DFT results

1. orthorhombic Sc4SeS3 [Cmmm], carbon interstitial defect (C_i): DFT-r2SCAN binding energy of an extra carbon atom to the host lattice -2.86 eV, excess volume of the cell with one added C atom over the pristine cell 15.6 Å3, difference in total cell magnetic moment (with minus without one interstitial C atom) 0.00 μ_B
2. CrVO3 [R3c]: r2SCAN+U+rVV10 (remark: the magnetic order is undecided) largest local moment 2.37 μ_B, magnetisation μ0M 0.00 T, energy gain of the FM state over the most stable alternative spin configuration -31 meV per magnetic atom